| Formula | System | Theory | Remark | Bader charge of the Zn atom [e] | Total ligand charge by Bader partitioning [e] | Outward movement of the Zn atom [Å] | Shortest Zn–surface bond length [Å] | Remaining back-bond count of the Zn atom to the surface |
|---|---|---|---|---|---|---|---|---|
| fluorinated wurtzite ZnO(10-10), with 11.9 F per nm² | top Zn atom (originally bonded to 4 F and 1 O) carrying 1 NMe3, 1.34 nm² cell | r2SCAN+rVV10 | a state may be metastable; the surface is metastable, as it has a lower form | 1.39 | 0.18 | 0.47 | 1.99 | 4 |